DFT results

gas-phase ligand exchange VOCl₃ + HN(CH₃)₂ → VO(N(CH₃)₂)Cl₂ + HCl
functional: ωB97X-D3(BJ)
reacting V-Cl bond length in reactant 1: 2.12 Å
Mayer bond index for the V-Cl bond that reacts in the first reactant: 1.12
q_Hirshfeld(V) in the first reactant: 0.45 e
reacting H-N bond distance in reactant 2: 1.01 Å
Mayer's bond order for the reacting hydrogen-nitrogen bond in the second-listed reactant: 0.98

gas-phase ligand-exchange TS for VOCl₃ + Al(C₂H₅)₃ → VO(C₂H₅)Cl₂ + Al(C₂H₅)₂Cl, reaction step 1 of 2 on the singlet potential energy surface
functional: ωB97X-D3(BJ)
distance between the V and Cl atoms whose bond is broken in the reaction: 2.12 Å
Mayer bond order for the vanadium–chlorine bond that undergoes cleavage in the reaction: 1.19
distance between the Al and C atoms whose bond is broken in the reaction: 2.01 Å
Mayer bond order for the aluminum–carbon bond that undergoes cleavage in the reaction: 0.86
separation of the vanadium and carbon atoms between which the reaction forms a bond: 3.03 Å
Mayer bond order of the V–C bond formed in the reaction: 0.19